Calculated properties

When orthorhombic Na2HPO3·5H2O (No. 31) is calculated with r2SCAN+rVV10, the average electron effective mass is 0.81 m_0.
When monoclinic CdS3Zn2 (No. 9) is calculated with r2SCAN, the average electron effective mass is 0.19 m_0.